DFT results

According to SevenNet-l3i5 (machine-learned potential), TaNbSi [Fmmm, #69] has a softest optical mode frequency at q = 0 (negative if unstable) of 86.80 cm⁻¹.